{"compound": "V4RhAu3", "space_group": "I4/mmm", "method": "PBEsol", "near-Fermi-level density of states (DOS, window half-width ≈ 0.2 eV) [states/eV per atom]": 0.957, "arithmetic mean of the Voigt and Reuss shear moduli [GPa]": 107.3, "Hill Young's modulus EH [GPa]": 277.0, "C11 [GPa]": 419.7, "C12 [GPa]": 86.77, "C13 [GPa]": 160.8}
{"compound": "Cd2Ba", "space_group": "Fd-3m, #227", "method": "LAK", "near-Fermi-level density of states (DOS, window half-width ≈ 0.2 eV) [states/eV per atom]": 0.943}
{"compound": "ScMnAsO", "space_group": "P4/nmm", "method": "HISS", "near-Fermi-level density of states (DOS, window half-width ≈ 0.2 eV) [states/eV per atom]": 0.131, "spin polarisation near the Fermi level [%]": 23.99, "largest atomic spin magnetic moment [μB]": 4.458}
{"compound": "Mo4W5", "space_group": "I4/mmm, #139", "system": "at 10 GPa", "method": "PBEsol", "near-Fermi-level density of states (DOS, window half-width ≈ 0.2 eV) [states/eV per atom]": 0.511}